Crystal & Space group & System & Theory & Remark & Result \\
\hline
AlH2Cl adsorbed on Al-terminated D023-ZrAl3(110) & - & - & detailed balance with unit sticking on RPBE//rev-vdW-DF2 & the same calculation in rev-vdW-DF2 missed its lab check on binding energies & log10(k_d/s⁻¹) for desorption at 200 °C -0.3; log10(k_d/s⁻¹) for desorption at 300 °C 2.7; log10(k_d/s⁻¹) for desorption at 400 °C 4.7 \\
interstitial H in amorphous In-Mg oxide (In:Mg = 5:1) & - & 145-atom sample no. 4, Fermi level at the conduction band minimum, against ½H2 & HISS & a learned potential made the glass; not checked against measurements & defect formation energy at the lowest-energy site, q = +1 -0.97 eV; formation energy E_f at the most favorable site for charge -1, with the -1 state restricted to the hydride 0.82 eV \\
boron nitride & F-43m, cubic & Er incorporated on the B sublattice & r2SCAN with HSE06 band edges + a polaron self-interaction correction & not converged with the cell's size; such peaks were too low in GaN & luminescence peak if a centre of charge +1 captures an electron radiatively 4.53 eV \\
surface reaction Zn(C2H5)2_ads → Zn(C2H5)_ads + C2H5_ads on Mo(110) with a F precoverage of 10.7 × 10¹⁴ atoms/cm² & - & in-plane cell area 1.12 nm² & RPBE//rev-vdW-DF2 & the layer rearranges into a higher form than its reference, and a lower one may exist; an adsorbed state may be short-lived; the layer has a lower arrangement that the search missed; no saddle, as the path falls straight to the products & barrier along the proposed path, relative to the adsorbed reactant 0.35 eV \\
zincblende boron monoarsenide & - & Ti incorporated on the B sublattice & DD-RSH-CAM & less sure for a partly filled d or f shell; this method missed its lab check & ε(0/-) − E_v 1.32 eV; E_c − ε(0/-) 0.47 eV \\
bare GeO2(110) in the rutile structure & - & ordered monolayer of the phosphonic acid C6H7O3P (R-PO(OH)2 → RPO3H* + H*, R = phenyl, H* on a surface anion), 2.8 molecules/nm², 1 per cell & rev-vdW-DF2 & this kind of calculation missed its lab check; sensitive to the slab's thickness; such changes were mostly too negative & coating-induced work function change Δφ from the vacuum level shift under flat-band conditions -2.57 eV \\
GaAs(110) with OH and H coadsorbed one per site on all first-layer Ga and As atoms respectively & - & band of the Ga-O stretch of OH bonded to Ga (6 modes per cell), in-plane cell area of 1.4 nm² & rev-vdW-DF2 & - & mean internuclear distance r of the bonds taking part in the stretch 1.837 Å \\
amorphous InGaZnO_x (In/Ga/Zn molar ratio 2/1/3) & - & In atom (with a share of the trapped electrons; neighbours O at 2.16, 2.17 and 2.19 Å; nearest metal Zn at 2.62 Å; 4.66 Å from the defect) at interstitial H (charge -1; as a hydroxyl; nearest metals Zn at 2.1 Å, Zn at 2.3 Å, Zn at 2.4 Å, In at 2.5 Å and In at 2.7 Å) & r2SCAN meta-GGA & a learned potential made the glass; the structure isn't a minimum in HSE06; metals trap two of the electrons, and in HSE06 such forms are almost never as stable as charge +1; includes a lasting rearrangement of the glass & Δn_s in the atomic sphere relative to the same atom without the defect 0.17 \\
hydroxylated rutile SnO2(110) with terminal OH groups at 4.7 per nm² and bridging OH groups at 4.7 per nm² & - & Si atom (in Cl5Si2; bonded to 3 Cl and Si) of the adsorbed product of the step O-H* + Si2Cl6 → O-Si(SiCl3)Cl2* + HCl (SiCl3 = trichlorosilyl), surface coverage 0.78 nm⁻² & r2SCAN ΔSCF on r2SCAN+rVV10 geometries & its lab check passed, but had no case like this; the product may have lower forms & Si 2p3/2 BE (vs. E_vac of the adsorbate-free surface, one-point calibration to experiment) 107.95 eV \\
elementary step Si3H8(ads) + Br(ads) → SiH3SiH2SiH2(ads) + HBr(ads) on C54-TiSi2(131) (Si/Ti termination, axes a < b < c) & - & - & harmonic transition-state theory on RPBE//rev-vdW-DF2 & the saddle has no imaginary mode on a rigid slab; close to its periodic image, so may depend on the cell's size & log10 of the forward reaction rate per site in s⁻¹ at unit coverages and 200 °C -9.2; log10 of the forward reaction rate per site in s⁻¹ at unit coverages and 300 °C -5.3; log10 of the forward reaction rate per site in s⁻¹ at unit coverages and 400 °C -2.5 \\
AlH2Cp adsorbed on Al/Cu-terminated η2-CuAl(001) (axes b < c < a) & - & - & optB88-vdW//rev-vdW-DF2 & the same calculation in rev-vdW-DF2 missed its lab check & formation energy (against AlH2Cp(g)) -2.19 eV; ΔE_f (vs. Al(s), CH4(g), H2(g)) 4.21 eV \\
cleavage of B-O in BF2-OSi(OH)3 (cluster model for borosilicate glass) by HF alongside H3PO4, in water & - & 3 extra explicit H2O, [preassociated etchant] = 1 M, associative mechanism & PBE0-D3(BJ)/SMD//B3LYP-D4 & this method missed its lab check; rough, as its top isn't a saddle & effective activation Gibbs energy at 25 °C (maximum rise above the lowest preceding minimum, reactants included) 86.1 kJ/mol; log10 of the Eyring rate constant per bond (s⁻¹) at 25 °C and 1 M preassociated etchant -2.3 \\
amorphous gallium-zinc oxide (1:5 Ga:Zn) & - & undefected host, quenched structure no. 5 & LAK ΔSCF on r2SCAN geometries & such values missed their lab check; a learned potential made the glass & avg. O 1s − Ga 2p BE separation shift (sample minus β-Ga2O3 crystal) -0.13 eV; change in the mean O 1s − Zn 2p binding energy difference relative to crystalline ZnO -0.24 eV \\
amorphous In-Ga-Zn oxide (In:Ga:Zn = 1:3:2) & - & O atom (bonded to 2 Ga and 1 Zn; 2.70 Å from the defect) at an O vacancy (charge 0; the missing O was bonded to 1 In and 2 Ga; nearest metals Ga at 1.8 Å, In at 1.8 Å, Ga at 2.8 Å, Ga at 3.3 Å and Zn at 3.3 Å) & r2SCAN meta-GGA & not checked against measurements; a learned potential made the glass; with the core hole its sign may differ & O 1s binding energy shift without final-state effects, relative to the O average in the defect-free film -0.37 eV; O 1s binding energy shift in the initial-state approximation, relative to the same atom without the defect -0.09 eV \\
gas-phase insertion MoCp2Cl2 + SiCl2 → Mo(SiCl3)Cp2Cl & - & - & ωB97X-D3(BJ) & - & interatomic distance of the former Mo–Cl bond in the product 3.90 Å; Mo-Cl Mayer BO (cleaved bond, product) 0.03; r(Mo–Si) for the bond formed in the product 2.48 Å; Mayer's bond order for the new molybdenum-silicon bond in the reaction product 0.85; r(Si–Cl) for the bond formed in the product 2.07 Å; Mayer's bond order for the new silicon-chlorine bond in the reaction product 1.13 \\
an N vacancy with added F near the interface of Al2SiO5 on GaN(0001) & - & 0.8 Å into the GaN from interface 2, the N face, (000-1), of GaN against Al2SiO5 & r2SCAN meta-GGA & one site in one model; a metastable level in HSE06; includes a wider rearrangement of the stack; its depth differs with its charge; the same calculation in HSE06 missed its lab check & E_t − E_v (+1/0), GaN 1.09 eV \\